| Compound | Space group | Theory | Result |
|---|---|---|---|
| RaMnS2O8 | C2/m | r²SCAN+U shifted to the HSE06 gap | refractive index at 589 nm for light polarized at 20° to a 1.62; refractive index at 589 nm for light polarized along b 1.63; principal refractive index at 589 nm (axis inclined 24° to c) 1.65 |
| SrBaAs2 | P-62m | r²SCAN+rVV10 shifted to the HSE06 gap | refractive index for 589 nm light polarised normal to the c axis 2.92; refractive index along the c axis at 589 nm 4.12 |
| In3CdNa3Cl8 | R-3m | r²SCAN+rVV10 shifted to the HSE06 gap | refractive index for 589 nm light polarised normal to the c axis 1.99; refractive index along the c axis at 589 nm 2.00 |
| CrGaS3 | Pnma | r²SCAN shifted to the HSE06 gap | RI at 589 nm (along a) 2.65; refractive index at 589 nm for light polarized along b 2.78; refractive index along the c axis at 589 nm 2.67 |
| LiBiZnO4 | Imma | r²SCAN shifted to the HSE06 gap | RI at 589 nm (along a) 2.01; refractive index at 589 nm for light polarized along b 2.09; refractive index along the c axis at 589 nm 2.17 |
| Pb2CdO2Br2 | C2/m | r²SCAN+rVV10 shifted to the HSE06 gap | principal refractive index at 589 nm (axis inclined 55° to c) 2.27; refractive index at 589 nm for light polarized along b 2.34; refractive index at 589 nm for light polarized at 21° to a 2.35 |
| CdSb2S3Br2 | C2/m | r²SCAN+rVV10 shifted to the HSE06 gap | principal refractive index at 589 nm (axis inclined 9° to c) 2.65; RI at 589 nm (almost normal to the bc plane) 3.37; refractive index at 589 nm for light polarized along b 3.41 |
| NbLi4CsO5 | P-1 | r²SCAN shifted to the HSE06 gap | principal refractive index at 589 nm (axis inclined 22° to c) 1.86; real part of the refractive index at 589 nm with the electric field 53° off the b axis 1.87; refractive index at 589 nm for light polarized at 21° to a 1.89 |
| BiSe2 | C2/m | r²SCAN shifted to the HSE06 gap + SOC | principal refractive index at 589 nm (axis inclined 33° to c) 4.22; refractive index at 589 nm for light polarized at 51° to a 4.28; refractive index at 589 nm for light polarized along b 4.52 |
| Mg2BeBr6 | C2/c | r²SCAN+rVV10 shifted to the HSE06 gap | principal refractive index at 589 nm (axis inclined 53° to c) 1.77; refractive index at 589 nm for light polarized along b 1.79; refractive index at 589 nm for light polarized at 24° to a 1.80 |
| SnCrRbSe4 | Pm | r²SCAN+rVV10 shifted to the HSE06 gap | index of refraction at 589 nm for light polarized perpendicular to the ab-plane 2.66; refractive index at 589 nm for light polarized along b 3.11; RI at 589 nm (along a) 3.14 |
| FeBeSi | I4mm | r²SCAN shifted to the HSE06 gap | refractive index for 589 nm light polarised normal to the c axis 4.57; refractive index along the c axis at 589 nm 4.68 |